Within r²SCAN, a (11-20)-oriented surface of GeC (germanium carbide) (space group No. 187) (8.0 Å thick film) is found to have a theoretical bandgap of 0.00 eV.
PdPt5Cu4 (space group P2/m) was studied in HSE06, where its theoretical bandgap equals 0.00 eV.
Within LDA, the (001) surface of TiCo (space group Cmcm) (7.9 Å film) is found to have a theoretical bandgap of 0.00 eV. When bulk TiCo (Pm-3m) is measured, the band gap is 0 eV (a metal, no gap).
A (100)-oriented surface of C1 Hf2 N1 (space group No. 129) (9.7 Å thick film) was studied in HSE06, where its theoretical bandgap equals 0.00 eV.
Pd2 Ti1 (space group No. 139) was studied in HISS, where its theoretical bandgap equals 0.00 eV.
A (100)-oriented surface of Au1 Cu2 In4 (space group No. 12) (7.1 Å thick film) was studied in HSE06, where its theoretical bandgap equals 0.00 eV.
Within DD-RSH-CAM, H2 Se1 Sr2 (space group No. 12) is found to have a theoretical bandgap of 3.64 eV.
A (001)-oriented surface of Cl6 Pb2 Pd1 (space group No. 14) (8.1 Å thick film) was studied in HSE06, where its theoretical bandgap equals 3.21 eV.
Within r2SCAN+rVV10, Ga11 Ge6 O30 Sc1 (space group No. 1) is found to have a theoretical bandgap of 3.42 eV.
TlAlMo2O8 (thallium aluminum molybdate) (space group No. 164) was studied in HISS, where its theoretical bandgap equals 5.70 eV.
Within HSE06, a (10-10)-oriented surface of Al3 Cu1 Si2 Zr3 (space group No. 189) (11.6 Å thick film) is found to have a theoretical bandgap of 0.00 eV.
A (11-20)-oriented surface of La2 Pt1 Se1 (space group No. 166) (12.4 Å thick film) was studied in PBEsol, where its theoretical bandgap equals 0.00 eV.
A (11-20)-oriented surface of Al2 Ga2 N1 P3 (space group No. 160) (3.7 Å thick film) was studied in HSE06, where its theoretical bandgap equals 3.11 eV.
Within HSE12s, Ta4W3Mo4 (space group C2/m) is found to have a theoretical bandgap of 0.00 eV.
Within PBEsol, the (11-20) surface of NiCo2Ge2 (space group P-6m2) (5.8 Å film) (remark: not the ground state) is found to have a theoretical bandgap of 0.00 eV.
A (100)-oriented surface of Hf1 Si2 Ta2 Zr1 (space group No. 107) (7.6 Å thick film) was studied in HSE06, where its theoretical bandgap equals 0.00 eV.